Simulation summary

Within r2SCAN+rVV10, a free-standing (111) film of 5 cation layers cut from polar orthorhombic (Pca21) ZrO2 (polar axis c, with 1 × (F⁻ added on the positive face and H⁺ added on the negative face) per 46 Å² cell) (remark: not checked against measurements) is found to have a d_avg(OH–cation) for 2-fold coordination at the negative polar surface of 2.22 Å and an average Bader charge of OH coordinated to 2 cations on the negatively polarized surface of -0.72 e.
Within r2SCAN+rVV10, a freestanding HfO₂ membrane with (111) faces and 2 cation layers, derived from the polar oIII polymorph (Pca2_1) (c-axis polarization, 45 Å² cell, 4 H₂O added to each surface, 1 H⁺ relocated from the positively poled to the negatively poled surface) (remark: not checked against measurements) is found to have a mean distance from OH to its 2 neighboring cations at the surface with positive polarization charge of 2.17 Å, a Bader charge averaged over OH species bonded to 2 cations at the surface with positive bound charge of -0.69 e, an average length of the bond from H₂O to its 1 coordinating metal ion at the positive polar termination of 2.28 Å and an average Bader charge qB of H₂O attached to 1 cation on the positively polarised face of -0.01 e.